DFT results

1. Ti2CoNiSi2 in Pmc21: PET-OMat-S (machine-learned potential) E_form -0.81 eV atom⁻¹
2. Zr3PtNi2Zn3 in P-62m, (10-10) face, 6.0 Å film: HISS mean density of states in a window of roughly ±0.2 eV centred on EF 0.675 states/eV per atom
3. SnGeTe3 in P-31m, sheet, 1 layer: BEEF-vdW cleavage energy Ecl 0.21 J/m^2
4. InAl4P2As3 in Cm: DFT-r2SCAN cell length a 13.29 Å, lattice constant b 4.018 Å, c-axis length 9.826 Å
5. CeCu2Si2 in I4/mmm: DFT (LDA) (remark: doubtful: it includes the strain energy of another functional's geometry) E_form -0.57 eV atom⁻¹
6. MgZnO2 in I-42d, neutral O-site vacancy (V_O), under +0.75% of biaxial strain in the (001) plane, 32-atom cell, from the pure elements: SCAN (remark: doubtful: it includes the strain energy of another functional's geometry) E_f 5.32 eV
7. ErCuGe in P63mc, (11-20) surface, 4.2 Å film: DFT-PBEsol electron work function 3.53 eV
8. Au3In in Pmmn, (001) surface, 10.3 Å film: DFT-r2SCAN calculated bandgap 0.00 eV
9. Fe2Pd6Cu in Fmmm, (100) face, 5.8 Å film: DFT-HSE06 (remark: doubtful) degree of spin polarisation around EF -25.10 %
10. Sc4Sb2PS in P2/m, neutral Sb-on-S antisite, 32-atom cell: DFT-r2SCAN mean density of states in a window of roughly ±0.4 eV centred on EF 0.291 states/eV per atom
11. LiTl2FeF6 in Fm-3m, neutral Tl vacancy, 40-atom cell: r2SCAN+rVV10 (remark: doubtful: the moment doesn't fit the electron count, so bands are partly filled on this k-mesh) net spin magnetic moment per cell 19.68 μ_B, highest spin moment of any atom 4.156 μ_B
12. Ni6AuIn3Sn2 in Pmm2, Ga dopant on a Sn site (Ga_Sn) (site 1 of 2), 1 in 4: mBEEF (remark: doubtful: it includes the strain energy of another functional's geometry) substitution energy -0.05 eV
13. BaTiNiAs2 in I-4m2, (100) face, 10.0 Å film: r2SCAN+rVV10 magnetic moment 0.13 μB per atom
14. alpha-V2O5 in Pmmn, Ga dopant on a vanadium site (Ga_V), 1 in 8: DFT-HSE06 (remark: doubtful: it relaxed to a cell whose proportions differ from the given one's by over 8%) substitution energy 6.19 eV
15. La3Rh2In3 in P-62m: DFT-PBEsol single-crystal elastic constant C33 93.92 GPa, single-crystal elastic constant C44 36.62 GPa, VRH Poisson's ratio 0.341, longitudinal sound velocity vl (polycrystalline) 3.693 km/s, vt (polycrystal) 1.816 km/s, Debye temperature from elastic constants 208.5 K
16. MoIr2 in I4_1/amd, (001) face, 11.5 Å film: r2SCAN+SOC (remark: doubtful: it includes the strain energy of another functional's geometry) γ_surf 3.45 J/m^2
17. BiO2 in C2/c, (110) face, 15.4 Å film: r2SCAN+D3(BJ) γ_surf 1.22 J/m^2
18. ZrTiSe4 in P2/m, Na substituting for Ti, 25% Na: rev-vdW-DF2 mean density of states in a window of roughly ±0.4 eV centred on EF 0.425 states/eV per atom
19. TiIr4Al5 in P4/mmm, (110) face, 4.2 Å film: DFT-PBEsol γ_surf 2.27 J/m^2
20. Hf2Nb3TiC6 in C2/m, (100) face, 4.8 Å film: DFT-r2SCAN mean distance to the closest neighbouring atom 2.174 Å, slab thickness d between the centres of the outermost atoms 3.117 Å, shortest nearest-neighbor distance 2.137 Å
21. Tl2HgBr4 in C2/m, (001) face, 7.7 Å film: DFT-r2SCAN conduction band minimum below the vacuum level 3.23 eV
22. Sc6Pb2S in P-3m1: SCAN mean density of states in a window of roughly ±0.4 eV centred on EF 1.086 states/eV per atom
23. NbCoB2 in Pnma, (010) face, 4.7 Å film: DFT-r2SCAN γ_surf 3.36 J/m^2
24. rock salt InSe in Fm-3m, Nb dopant on an In site (Nb_In), 1 in 16: DFT-r2SCAN (remark: doubtful) substitution energy -0.01 eV